Q: What does BEEF-vdW give for Ag2InS4Tl (I-4)?
A: The Voigt–Reuss–Hill shear modulus is 12.86 GPa, the Young's modulus (Voigt–Reuss–Hill average) is 35.13 GPa, the maximum phonon frequency at Γ (simulation cell) is 278.0 cm^-1, the AgInS2–AgTlS2 mixing energy (I-42d endmembers as reference) is 1.626 meV atom⁻¹, the Hill-averaged Poisson ratio is 0.366 and the longitudinal wave speed cL in a polycrystal is 3.432 km s⁻¹.

Q: What does rev-vdW-DF2 give for NbTe8Zr3 (R-3m)?
A: The mean density of states in a window of roughly ±0.4 eV centred on EF is 0.456 states/eV per atom.